First-principles data

Task: estimate the r2SCAN result for a neutral F vacancy in Na3MoO3F3 in R3 (30-atom cell, from the pure elements).
Answer: E_f 5.5 eV

Task: estimate the r2SCAN result for Al substituting for Ge in ScGe in C2/c (1 in 14).
Answer: D(E) averaged from about 0.4 eV below to about 0.4 eV above EF 0.488 states/eV per atom

Task: estimate the PBEsol result for a slab cut parallel to the (100) plane of Ni₂AgSn (about 9 Å thick ({0001} on the underlying hexagonal axes), with Bi for the outermost Sn).
Answer: avg. NN distance rNN 2.571 Å, out-of-plane distance between the outermost atoms 7.575 Å and separation between a replacement atom and the closest atom in the rest of the thin film 2.759 Å

Q: What does AM05 give for neutral Ge_{Mg} (14-fold site) in Mg₂Rh₄SnGe in No. 123 (32-atom cell, from the pure elements) (remark: doubtful: it includes the strain energy of another functional's geometry)?
A: The E_f is 1.0 eV.

Q: What does HSE12s give for Ca₂Ni₄ZnP₃ in No. 21?
A: The D(E) averaged from about 0.4 eV below to about 0.4 eV above EF is 0.345 states/eV per atom.

Task: estimate the B3LYP result for Nb substituting for V in CaV2O5 in Pmmn (12.5% Nb) (remark: not the ground state; doubtful: the moment doesn't fit the electron count, so bands are partly filled on this k-mesh).
Answer: calculated largest gap near EF 2.229 eV, calculated E_LUMO − E_HOMO 0.000 eV, net spin magnetisation per cell 7.001 μB and largest local magnetic moment (spin contribution) 1.101 μB

Q: What does LDA give for ScRhAu₂ in No. 123?
A: The D(E) averaged from about 0.4 eV below to about 0.4 eV above EF is 0.187 states/eV per atom.

Q: What does r²SCAN+SOC give for the (0 0 1) facet of TiAu₂Zn₂ in No. 63 (8.6 Å film)?
A: The D(E) averaged from about 0.2 eV below to about 0.2 eV above EF is 0.586 states/eV per atom.

Q: What does PBEsol give for neutral Vac_{Y} (next to 3 Si and 3 Te) in Y₆Si₂SbTe₃ in No. 2 (36-atom cell, from the pure elements)?
A: The E_f is 4.6 eV.

Task: estimate the r2SCAN result for the (0 1 0) facet of ordered Mg₀.₅Zn₀.₅S in No. 26 (6.8 Å film).
Answer: specific surface energy 0.6 J/m²

Q: What does HSE06 give for a neutral Tl-on-Te antisite (next to 3 Ti) in TlCuTiTe3 in P-1 (36-atom cell, from the pure elements) (remark: doubtful: it includes the strain energy of another functional's geometry)?
A: The E_f is 2.1 eV.

Q: What does r2SCAN give for RhPt₂Bi₄ in No. 12?
A: The D(E) averaged from about 0.4 eV below to about 0.4 eV above EF is 0.470 states/eV per atom.